{"compound": "transition state of the gas-phase oxidative addition Ir(acac)(CO) + CH4 → IrH(acac)(CH3)(CO)", "system": "singlet path, step 2 of 2; acac: acetylacetonate", "method": "ωB97X-D3(BJ)", "C-H distance (bond that the reaction breaks) [Å]": 1.40, "C-H Mayer bond order (bond that the reaction breaks)": 0.40, "Ir-C distance (bond that the reaction forms) [Å]": 2.18, "Ir-C Mayer bond order (bond that the reaction forms)": 0.65, "Ir-H distance (bond that the reaction forms) [Å]": 1.60, "Ir-H Mayer bond order (bond that the reaction forms)": 0.62}
{"compound": "gas-phase transition structure for abstraction by H from SiH(CH₃)₃, forming SiH(CH₂)(CH₃)₂ and H₂", "system": "on the S = 1/2 spin surface", "method": "ωB97X-D3(BJ)", "C-H distance (breaking bond) [Å]": 1.38, "C-H Mayer bond order (breaking bond)": 0.44, "H-H distance (forming bond) [Å]": 0.94, "H-H Mayer bond order (forming bond)": 0.52}
{"compound": "reactant complex of the gas-phase abstraction Pt(CH3)2(cod) + OH → Pt(CH2)(CH3)(cod) + H2O", "system": "doublet; cod: 1,5-cyclooctadiene", "method": "ωB97X-D3(BJ)", "C-H distance (bond that the reaction breaks) [Å]": 1.10, "C-H Mayer bond order (bond that the reaction breaks)": 0.94, "O-H distance (bond that the reaction forms) [Å]": 2.66, "O-H Mayer bond order (bond that the reaction forms)": 0.00}
{"compound": "gas-phase abstraction Ru(C6H6)(chd) + CH3 → Ru(cyclo[CH2CHCHCHCHCH])(C6H6) + CH4", "system": "chd: 1,3-cyclohexadiene", "method": "ωB97X-D3(BJ)", "C-H distance (reacting bond in the first reactant) [Å]": 1.10, "C-H Mayer bond order (reacting bond in the first reactant)": 0.94, "Hirshfeld charge on the Ru in the first reactant [e]": 0.32, "Hirshfeld charge on the C at the reaction site in the first reactant [e]": -0.08}
{"compound": "gas-phase abstraction Ir(EtCp)(cod) + OH → Ir(cyclo[C(CH2CH2)CHCHCHCH])(cod) + H2O", "system": "cod: 1,5-cyclooctadiene", "method": "ωB97X-D3(BJ)", "C-H distance (reacting bond in the first reactant) [Å]": 1.10, "C-H Mayer bond order (reacting bond in the first reactant)": 0.97, "Hirshfeld charge on the Ir in the first reactant [e]": 0.19, "Hirshfeld charge on the C at the reaction site in the first reactant [e]": -0.12}
{"compound": "reactant complex of the gas-phase abstraction Ru(cymene)(chd) + H → Ru(cyclo[C(C(CH3)2)CHCHC(CH3)CHCH])(chd) + H2", "system": "doublet; chd: 1,3-cyclohexadiene, cymene: p-cymene", "method": "ωB97X-D3(BJ)", "C-H distance (bond that the reaction breaks) [Å]": 1.10, "C-H Mayer bond order (bond that the reaction breaks)": 0.93, "H-H distance (bond that the reaction forms) [Å]": 3.94, "H-H Mayer bond order (bond that the reaction forms)": 0.00}
{"compound": "gaseous CH2CHCHCO", "method": "PBE0-D3(BJ)", "C-H distance [Å]": 1.08, "shortest C-C distance [Å]": 1.320, "longest C-C distance [Å]": 1.45, "C-O distance [Å]": 1.16}
{"compound": "reactant complex of the gas-phase abstraction Pt(CH3)2(cod) + OH → Pt(cyclo[CH2CH2CHCHCH2CHCHCH])(CH3)2 + H2O", "system": "doublet; cod: 1,5-cyclooctadiene", "method": "ωB97X-D3(BJ)", "C-H distance (bond that the reaction breaks) [Å]": 1.10, "C-H Mayer bond order (bond that the reaction breaks)": 0.92, "O-H distance (bond that the reaction forms) [Å]": 2.38, "O-H Mayer bond order (bond that the reaction forms)": 0.00}
{"compound": "transition state of the gas-phase abstraction Ru(dmpd)2 + OH → Ru(CH3C(CH2)CHC(CH2)CH2)(dmpd) + H2O", "system": "doublet path; dmpd: 2,4-dimethylpentadienyl", "method": "ωB97X-D3(BJ)", "C-H distance (breaking bond) [Å]": 1.33, "C-H Mayer bond order (breaking bond)": 0.55, "O-H distance (forming bond) [Å]": 1.31, "O-H Mayer bond order (forming bond)": 0.38}
{"compound": "gaseous CH2Cl2", "method": "PBE0-D3(BJ)", "C-H distance (centre to ligand) [Å]": 1.085, "C-Cl distance (centre to ligand) [Å]": 1.763, "intrinsic atomic orbital charge on the central C [e]": -0.32, "Bader charge on the central C [e]": 0.28}
{"compound": "gaseous CH2CO", "method": "PBE0-D3(BJ)", "C-H distance [Å]": 1.08, "C-C distance [Å]": 1.31, "C-O distance [Å]": 1.16}
{"compound": "reactant complex of the gas-phase abstraction Ru(C6H6)(chd) + H → Ru(cyclo[CH2CHCHCHCHCH])(C6H6) + H2", "system": "doublet; chd: 1,3-cyclohexadiene", "method": "ωB97X-D3(BJ)", "C-H distance (bond that the reaction breaks) [Å]": 1.11, "C-H Mayer bond order (bond that the reaction breaks)": 0.93, "H-H distance (bond that the reaction forms) [Å]": 3.09, "H-H Mayer bond order (bond that the reaction forms)": 0.00}
{"compound": "the reactant complex of the gas-phase reaction Si(OCH3)3(CH2CH2CH3) + Si(O)(OSiH3)3 → Si(OCH3)3(CHCH2CH3) + Si(OH)(OSiH3)3", "system": "doublet; second reactant: a molecular model of a non-bridging oxygen, which is an Si-O radical; surface modeled: silica", "method": "ωB97X-D3(BJ)", "C-H distance (bond that the reaction breaks) [Å]": 1.10, "C-H Mayer bond order (bond that the reaction breaks)": 0.89, "O-H distance (bond that the reaction forms) [Å]": 2.82, "O-H Mayer bond order (bond that the reaction forms)": 0.00}
{"compound": "the transition state of the gas-phase abstraction SiH3CH3 + OH → SiH3CH2 + H2O", "system": "doublet path", "method": "ωB97X-D3(BJ)", "C-H distance (breaking bond) [Å]": 1.21, "C-H Mayer bond order (breaking bond)": 0.67, "O-H distance (forming bond) [Å]": 1.33, "O-H Mayer bond order (forming bond)": 0.39}
{"compound": "gaseous CH3C(CH3)NH", "method": "PBE0-D3(BJ)", "C-H distance [Å]": 1.09, "C-C distance [Å]": 1.50, "C-N distance [Å]": 1.27, "N-H distance [Å]": 1.02}
{"compound": "gas-phase abstraction Ru(cymene)(chd) + OH → Ru(cyclo[C(CH(CH3)2)CHCHC(CH2)CHCH])(chd) + H2O", "system": "chd: 1,3-cyclohexadiene, cymene: p-cymene", "method": "ωB97X-D3(BJ)", "C-H distance (reacting bond in the first reactant) [Å]": 1.10, "C-H Mayer bond order (reacting bond in the first reactant)": 0.96, "Hirshfeld charge on the Ru in the first reactant [e]": 0.32, "Hirshfeld charge on the C at the reaction site in the first reactant [e]": -0.11}